Calculations on ZrW2O8 in C2/m with r²SCAN+rVV10 shifted to the HSE06 gap yield a refractive index at long wavelengths of 2.04, an electronic permittivity of 4.18, a refractive index at 589 nm of 2.10, a birefringence at long wavelengths of 0.091, a birefringence at 589 nm of 0.098 and a Abbe number of 28.
Calculations on NaLaTiO4 in P4/nmm with r²SCAN shifted to the HSE06 gap yield a refractive index at long wavelengths of 2.00, an electronic permittivity of 4.01, a refractive index at 589 nm of 2.05, a birefringence at long wavelengths of 0.059, a birefringence at 589 nm of 0.057 and a Abbe number of 32.
With r²SCAN+rVV10 shifted to the HSE06 gap, we obtain for PdAsS in #60 a refractive index at long wavelengths of 3.46, an electronic permittivity of 12.0, a refractive index at 589 nm of 4.36, a birefringence at long wavelengths of 0.690, a birefringence at 589 nm of 1.085 and an onset of direct absorption at 1 per μm of 1.74 eV.
Calculations on GdBN2 in R-3c with r²SCAN shifted to the HSE06 gap yield a refractive index at long wavelengths of 2.39, an electronic permittivity of 5.73, a refractive index at 589 nm of 2.49, a birefringence at long wavelengths of 0.095, a birefringence at 589 nm of 0.104 and a Abbe number of 20.
With r²SCAN+rVV10 shifted to the HSE06 gap, we obtain for ordered TlHg0.5Zn0.5Cl3 in #12 a refractive index at long wavelengths of 2.04, an electronic permittivity of 4.16, a refractive index at 589 nm of 2.11, a birefringence at long wavelengths of 0.079, a birefringence at 589 nm of 0.090 and a Abbe number of 20.
With r²SCAN+rVV10 shifted to the HSE06 gap, we obtain for Sr2ZnHfSe5 in #36 a refractive index at long wavelengths of 2.62, an electronic permittivity of 6.87, a refractive index at 589 nm of 2.87, a birefringence at long wavelengths of 0.137, a birefringence at 589 nm of 0.182 and an onset of direct absorption at 1 per μm of 1.83 eV.
Calculations on ZnMo2O7 in #4 with r²SCAN shifted to the HSE06 gap yield a refractive index at long wavelengths of 2.01, an electronic permittivity of 4.05, a refractive index at 589 nm of 2.07, a birefringence at long wavelengths of 0.092, a birefringence at 589 nm of 0.098 and a Abbe number of 25.
Calculations on RbBa2USe5 in #71 with r²SCAN+rVV10 shifted to the HSE06 gap yield a refractive index at long wavelengths of 2.38, an electronic permittivity of 5.66, a refractive index at 589 nm of 2.84, a birefringence at long wavelengths of 0.116, a birefringence at 589 nm of 0.056 and an onset of direct absorption at 1 per μm of 1.72 eV.
With r²SCAN+rVV10 shifted to the HSE06 gap, we obtain for Cs2SiB4S9 in #5 a refractive index at long wavelengths of 2.03, an electronic permittivity of 4.14, a refractive index at 589 nm of 2.10, a birefringence at long wavelengths of 0.110, a birefringence at 589 nm of 0.124 and a Abbe number of 21.
With r²SCAN shifted to the HSE06 gap, we obtain for SiO2 in #40 a refractive index at long wavelengths of 1.45, an electronic permittivity of 2.09, a refractive index at 589 nm of 1.45, a birefringence at long wavelengths of 0.003, a birefringence at 589 nm of 0.003 and a Abbe number of 90. Measurements on SiO2 (amorphous) find an electronic permittivity of 2.098 (extrapolated from visible refractive index, refractive index dispersion). Measurements on SiO2 (quartz (amethyst), P3121) find a size of the birefringence of 0.009 (single crystal). Measurements on SiO2 (quartz, P3121) find a refractive index of 1.5442 (at 589 nm, 293 K).
Calculations on Rb2Mg2HF5 in #123 with r²SCAN shifted to the HSE06 gap yield a refractive index at long wavelengths of 1.51, an electronic permittivity of 2.27, a refractive index at 589 nm of 1.52, a birefringence at long wavelengths of 0.011, a birefringence at 589 nm of 0.012 and a Abbe number of 76.
Calculations on Ba4Ge3S9Cl2 in #173 with r²SCAN+rVV10 shifted to the HSE06 gap yield a refractive index at long wavelengths of 2.13, an electronic permittivity of 4.53, a refractive index at 589 nm of 2.21, a birefringence at long wavelengths of 0.012, a birefringence at 589 nm of 0.011 and a Abbe number of 19.